HSE06 gives a regular Si-Si bond with added O near the interface of SiO2 on Si(001) (model 3) (1.6 Å into the Si from interface 1) (remark: one site in one model; a metastable level; the defect moves or rebonds away from this site; this method missed its lab check) a Fermi energy relative to the Si VBM at which charge states +2 and +1 are equally stable of 0.39 eV.
B2GP-PLYP-D3(BJ)//ωB97X-D3(BJ) predicts that the gas-phase dissociative electron attachment e⁻ + TaO(OMe) → Ta(OMe)⁻ + O (remark: not checked against measurements) has a reaction threshold energy from thermochemistry at 0 K of 8.05 eV.
transition-state theory on rev-vdW-DF2//r²SCAN+rVV10 gives the reaction [C4H12NSi]* + Ru(C6H6)(chd) → [C4H12NSi]Ru(C6H6)* + chd (Ru(C6H6)(chd) = (benzene)(1,3-cyclohexadiene)ruthenium) at a full inhibitor layer of bis(dimethylamino)dimethylsilane (bound by SiMe2(NMe2)2 + H* → SiC4H12N* + C2H7N; 2.1 per nm²), less one molecule per cell, on amorphous SiO2 with 4.1 OH per nm² (1.45 nm² cell, gas at 10 Pa) (remark: not checked against measurements; a spectator ligand has slipped on or left its metal; an unconfirmed saddle; one patch of a glass that a learned potential made; the reference layer relaxed to a lower form; the slab has a lower form; with estimated vibrations) a common logarithm of the net per-site reaction rate in s⁻¹ at 150 °C, competition from other reactions ignored of -25.1, a common logarithm of the net per-site reaction rate in s⁻¹ at 250 °C, competition from other reactions ignored of -20.6 and a common logarithm of the net per-site reaction rate in s⁻¹ at 350 °C, competition from other reactions ignored of -17.5.
rev-vdW-DF2 on r²SCAN+rVV10 geometries predicts that the reaction Al-O + HBr → Al-Br + H-O of one molecule with one Al-O bond in a-Al2O3 (one representative scissile bond (1.91 Å), attacked Al centre bound to 5 O, leaving-group O bound to 4 Al at 91°, 92° and 156° to the scissile bond) (remark: the same calculation in r2SCAN+rVV10 missed its lab check on reaction energies; a learned potential made the glass; other bonds change too; the search is unsure in glasses with a metal; the molecule falls apart with no barrier; the attacked bond doesn't fully break) has an overall reaction energy from the free gas molecule and guest-free glass to the product (negative if downhill) of 3.28 eV.
RPBE + a Boltzmann size-effect model predicts that CrB-type BNb (no grain boundaries, completely diffuse surface scattering, orientation average) (remark: not checked against measurements; its bulk resistivity comes from a calculation that missed its lab check) has a 295 K resistivity of a 5 nm-thick film of 24.2 μΩ-cm, a 295 K resistivity of a 10 nm-thick film of 17.6 μΩ-cm, a 295 K resistivity of a 20 nm-thick film of 13.9 μΩ-cm and a 295 K resistivity of a 50 nm-thick film of 11.6 μΩ-cm.
PBEsol + Landauer transport gives an interstitial B solute at the (011) twin grain boundary in C54-type TiSi2 (0.88 solute atoms per nm², with a the shortest axis and c the longest) (remark: the same calculation in r2SCAN missed its lab check on pure metals' clean boundaries; may not be converged) an additional specific resistance due to the solute of 0.169 fΩ m², a RA product of 0.952 fΩ m², a mean electron reflection probability of 36.8 % and an areal Landauer conductance of 0.3864 ×10¹⁵ S/m².
r²SCAN+rVV10 gives orthorhombic Pca2₁ Hf0.5Zr0.5O2 ((101) film with ε_xx = ε_yy = 0% in the film plane, one quasirandom Hf16Zr16O64 supercell, monodomain, index 1 for the long axis, index 3 for the polarization direction relative to fluorite) (remark: not checked against measurements) a piezoelectric strain coefficient d33,f of a clamped thin film, normal to the film plane of -3.71 pm/V.
r²SCAN-D4//ωB97X-D3(BJ) predicts that the gas-phase dissociation ZnCl(NEt2) → ZnCl + NEt2 (remark: not checked against measurements) has a ΔE_diss(0 K) of 2.79 eV.
harmonic transition-state theory on r²SCAN+rVV10//rev-vdW-DF2 predicts that the bond scission of adsorbed MoO3 that gives MoO2* and O* on molybdenum (321) (remark: the same calculation in rev-vdW-DF2 missed its lab check on barriers) has a log10 of the rate constant of the forward reaction in s⁻¹ at 200 °C of 11.9, a log10 of the rate constant of the forward reaction in s⁻¹ at 300 °C of 12.1, a log10 of the rate constant of the forward reaction in s⁻¹ at 400 °C of 12.2, a log10 of the backward rate constant in site⁻¹ s⁻¹ at 300 °C and unit coverages of 2.9 and a log10 of the reaction probability per incident gas molecule at 300 °C of 0.0.
r²SCAN+rVV10 predicts that initially adsorbate-free monoclinic HfO2(-111) after uptake of 3.1 HBr per nm² (1.31 nm² supercell) (remark: a rebuilt layer, which a real surface needn't reach) has a change in vacuum level on surface modification, aligned to the potential in the slab interior of 0.43 eV.
LDA on r²SCAN+rVV10 geometries predicts that the 180° domain wall on (10-10) in wurtzite Al0.741Mg0.130Zr0.130N (the zigzag inversion boundary IDB*, one random arrangement of 216 sites) (remark: not checked against measurements) has a domain wall energy of 169 mJ/m² and a mean barrier for sideways motion of the flat domain wall by one step of 323 mJ/m².
RPBE + dilute-defect thermodynamics gives a native Ca interstitial (Ca_{i}) in CaSi2 (calcium silicide) (R-3m, no. 166) (remark: not checked against measurements) a low-T effective defect formation energy, E_f^eff, for the on-stoichiometry crystal of 3.83 eV.
r²SCAN+rVV10 predicts that monoclinic (P21/c) ZrO2 with La on 12.5% of cation sites and F on 6.25% of anion sites (relaxed lattice parameters and positions (zero stress), one Zr28La4O60F4 SQS, no configurational averaging) has a volumetric mass density of 5.851 g/cm³ and an effective polar-mode frequency of 316 1/cm.
B2GP-PLYP-D3(BJ)//ωB97X-D3(BJ) gives gaseous CoCl2(C2H4)⁺ (quintet, cation of: dichloro(ethylene)cobalt) (remark: the triplet is spin-contaminated, so the true gap may differ much; a ground state's spin is unsure) a quintet-to-triplet electronic energy change of 0.28 eV.
r²SCAN+rVV10 predicts that the reaction H2S(g) → SH* + H* (dissociative adsorption) at the two atoms of one dimer (bare As and bare As) on clean GaAs(001) with the β2(2×4) reconstruction (at a top dimer, A_cell = 2.55 nm²) has an interatomic distance of the newly created S-As bond in the reaction product of 2.37 Å and an interatomic distance of the newly created H-As bond in the reaction product of 1.51 Å.
HSE06 predicts that S at the Se position (SSe) in gamma-InSe (site 3a, first shell 3 × In at 2.65 Å on average, μ_i = μ_i(elemental)) (remark: not checked against measurements) has a midgap formation energy of -0.03 eV, a preferred defect charge q with the electron chemical potential at mid-gap of 0.00 e and an E_form at the VBM (q = 0) of -0.03 eV.
scalar-relativistic CCSD(T) predicts that a neutral Rh atom interacting with a neutral W atom in vacuum (unrestricted formalism, lowest electronic state obtained) (remark: less sure, as one determinant describes the pair poorly; unlike r2SCAN's) has a N_α − N_β at R = 2 Å of 1.
ωB97M-V//ωB97X-D3(BJ) predicts that the complex of GaF3 with atomic hydrogen that precedes the gas-phase abstraction yielding GaF2 and HF (2S+1 = 2) (remark: not checked against measurements) has an enthalpy relative to the separated reactants at 298 K of -3.3 kJ/mol.
ωB97M(2)//PBE0-D3(BJ) gives the gas-phase reaction Zn(C2H5)(hfac) → ZnH(hfac) + C2H4 (hfac: hexafluoroacetylacetonate) (remark: the same calculation in ωB97M-V missed its lab check) an enthalpy of reaction at 298 K of 103.2 kJ/mol.
r²SCAN+rVV10 predicts that the reaction Si-C + H2O → Si-OH + H-C of one molecule with one Si-C bond in a-SiCN:H with 39 at.% H (modeled as Si36N22C28H54) (one bond chosen as representative, 1.89 Å long, coordination 3 N + 1 C at the attacked Si and 2 H + 2 Si at the leaving C, angles to the bond at that C 107°, 110°, 115°) (remark: not checked against measurements; the glass is a bond-switching model) has a pre-reactive complex energy relative to the separated reactants (free molecule and empty glass) of -0.45 eV.
r²SCAN+rVV10 predicts that the band of the scissor of NH2 bonded to Si (one mode per cell) at the reacting site after the step N-H* + SiMe3Cl → N-SiMe3* + HCl on β-phase Si3N4 (0001) surface with areal densities of 6.0 NH2/nm² and 6.0 NH/nm² (1.5 nm² surface cell) (remark: such values missed their lab check in r2SCAN+rVV10; the product may have lower forms) has a harmonic frequency ω of 1528 1/cm and a harmonic band position after H → D exchange of 1139 1/cm.
ωB97X-D3(BJ) predicts that gaseous LaBr⁻ (doublet, anion of: lanthanum monobromide) has a Hirshfeld charge q(La) of -0.58 e, a Hirshfeld charge q(Br) of -0.41 e, a La Hirshfeld spin population of 0.98 and a Br Hirshfeld spin population of 0.02.
PBEsol ΔSCF on r²SCAN+rVV10 geometries gives a Si atom (in C6H14NSi; bonded to N, and to O and 2 Ir of the surface) of reacted SiH3(NiPr2) (split into C6H14NSi (on Ir and O), 2 × H (on Ir) and OH (with O from the slab, with no bond to the surface)) on Ir(111)-(2×2) with 0.25 ML of O in fcc sites (coverage = 0.98/nm2) (remark: its lab check passed, but had no case like this; other products may be lower) a Si 2p3/2 core-electron binding energy (CEBE) from E_F on a scale anchored to one measured line of 100.52 eV.
rev-vdW-DF2 predicts that decomposition of adsorbed SiH3CH3 to adsorbed CH3 and adsorbed SiH3 on Co/Si-terminated CoSi(100) (remark: this method missed its lab check; it probably has a faster way to split) has an activation barrier relative to the adsorbed reactant of 0.88 eV and an apparent activation energy relative to the gas-phase reactant of -0.34 eV.
LAK on r²SCAN geometries predicts that Ia-3 In2O3 containing 1.9×10²¹ Sn atoms/cm³ in place of 6.25% of the In atoms (uncharged dopants in a regular array, each next to 6 oxygen atoms, r2SCAN lattice as before doping, point symmetry -3 at the dopant, SOC ignored) (remark: not checked against measurements; another form is close in energy, and other methods may prefer it) has a band velocity at the Fermi surface normalized to the undoped band's (corrected for the dopant array's band folding) of 1, a spectral weight of the band crossing E_F after unfolding of 98 %, a Sn band character at E_F of 4.3 % and a projected weight of the undoped band on the atom to be replaced, at the Fermi surface of 3.5 %.
transition-state theory on optB88-vdW//r²SCAN+rVV10 (no better than guessing on published processes) predicts that the initial uptake of HfI4 after the inhibitor 3-hexyne (100 Pa; a full layer wherever it stays) on bare Cu(111) as against amorphous HfO2 with 6.7 × 10¹⁴ OH/cm² (10 Pa precursor partial pressure) (remark: r2SCAN+rVV10 missed its lab check on sticking probabilities; first steps on ideal surfaces, not a film's selectivity; one patch of a glass that a learned potential made; this approach missed its lab check on selectivity; uptake on Cu(111) is rough; uptake on HfO2 may be too high) has a log10 of the Cu(111)/HfO2 uptake rate ratio at 150 °C of 0.0, a log10 of the Cu(111)/HfO2 uptake rate ratio at 250 °C of 0.0 and a log10 of the Cu(111)/HfO2 uptake rate ratio at 350 °C of -0.8.
HSE06 (relaxed in HSE06) predicts that one N atom replacing one O atom in amorphous In-Ga-Zn oxide (In:Ga:Zn atomic ratio 10:1:1) (O site originally coordinated by four In atoms at 2.15, 2.15, 2.21 and 2.21 Å) (remark: a learned potential made the glass; not checked against measurements, and a related check on crystals missed; the RPA puts such levels lower in energy; one site in one model) has a (+/-) defect level below the bottom of the conduction band of 1.03 eV.
ωB97M-V/SMD//B3LYP-D4 with 12 explicit outer waters plus a DLPNO-CCSD(T) correction found without them gives the ionization equilibrium [Ga(C6H4O2)(H2O)4]⁺ ⇌ H⁺ + [Ga(C6H4O2)(OH)(H2O)3] in aqueous media (ligand, in any protonation state: catecholate) (remark: the same calculation in ωB97M-V/SMD missed its lab check; the method's mean absolute error on like measurements is 1.9 log units) an acid dissociation constant (pKa) at 25 °C of 5.5.
RPBE//rev-vdW-DF2 predicts that AlH(N(CH3)2)2 adsorbed on Al-terminated γ-TiAl(110) (remark: the same calculation in rev-vdW-DF2 missed its lab check) has an energy of adsorption (negative = exothermic) of -1.63 eV and a formation energy (reference phases: Al(s), CH4(g), NH3(g), H2(g)) of 2.93 eV.
HSE06 gives near-interface Sn_In plus H in an a-HfO2/a-In2O3 stack (3.0 Å into the a-In2O3 from interface 1) (remark: one site in one model; shallow levels aren't counted; includes a wider rearrangement of the stack) a lowest-formation-energy charge state with the Fermi level at the valence band edge of amorphous In2O3 of 4 e and a stable defect charge for the Fermi level at the bottom of the conduction band of amorphous In2O3 of 2 e.
optB88-vdW//rev-vdW-DF2 predicts that dissociation of adsorbed cyclo[C(CH2CH3)(SiI2)CHCHCHCH] into cyclo[C(CH2CH3)(SiI)CHCHCHCH]* and I* on Ni/Si-terminated NiSi(111) (remark: the same calculation in rev-vdW-DF2 missed its lab check) has an activation barrier relative to the adsorbed reactant of 0.11 eV.
HSE06 gives ZrMoGe (Pnma) (r2SCAN structure, axes b < a < c) an areal ballistic conductance for transport normal to the (111) plane of 0.272 ×10¹⁵ S/m².